Crystal; Case; Theory; Remark; Result
amorphous Al2O3 with 7.2×10¹⁴ OH/cm²; "reaction O-H* + Mo(MeCp)(CO)2(NO) → O-Mo(CO)2(NO)* + MeCpH (Mo(MeCp)(CO)2(NO) = dicarbonyl(methylcyclopentadienyl)(nitrosyl)molybdenum) at a full inhibitor layer of bis(dimethylamino)dimethylsilane (bound by SiMe2(NMe2)2 + H* → SiC4H12N* + C2H7N; 1.8 per nm²), 1.11 nm² supercell"; r²SCAN+rVV10; "an unconfirmed saddle; one patch of a glass that a learned potential made; the slab has a lower form"; "Bader charge of the reacting O atom at the transition state -1.43 e; Bader charge of the reacting H atom at the transition state 0.32 e; Bader charge of the reacting Mo atom at the transition state 1.73 e; Bader charge of the reacting C atom at the transition state -0.13 e"
amorphous SiO2 with 4.1×10¹⁴ OH/cm²; "reaction O-H* + HfCl4 → O-HfCl3* + HCl at a full inhibitor layer of 1,3-dimethylimidazol-2-ylidene (bound by IMe + H* → C5H9N2*; 0.7 per nm²), 1.45 nm² supercell"; r²SCAN+rVV10; "one patch of a glass that a learned potential made; the slab has a lower form"; "Bader charge of the reacting O atom at the transition state -1.49 e; Bader charge of the reacting H atom at the transition state 0.46 e; Bader charge of the reacting Hf atom at the transition state 2.60 e; Bader charge of the reacting Cl atom at the transition state -0.51 e"
amorphous HfO2 with 6.7×10¹⁴ OH/cm²; "reaction [C5H7O2]* + Hf(NEtMe)4 → NEtMe* + [C5H7O2]Hf(NEtMe)3* (Hf(NEtMe)4 = tetrakis(ethylmethylamido)hafnium) at a full inhibitor layer of acetylacetone (enol) (bound by Hacac + OH* → C5H7O2* + H2O; 3.3 per nm²), 1.19 nm² supercell"; r²SCAN+rVV10; "an unconfirmed saddle; one patch of a glass that a learned potential made"; "Bader charge of the reacting O atom at the transition state -1.28 e; Bader charge of the reacting N atom at the transition state -1.22 e"